Simulation summary

MnAl5 in P-62m, No. 189, +0.5% biaxial strain in the (0001) plane / MN12-SX / calculated band gap 0.0 eV
LaCu2Zn2 in I4/mmm / DFT-r2SCAN / lattice constant a 4.118 Å / lattice constant c 10.68 Å / density 7.280 g/cm³ / mean distance to the nearest neighbour 2.627 Å / shortest distance from Zn to its first shell of neighbours 2.506 Å / longest distance from Zn to its first shell of neighbours 2.506 Å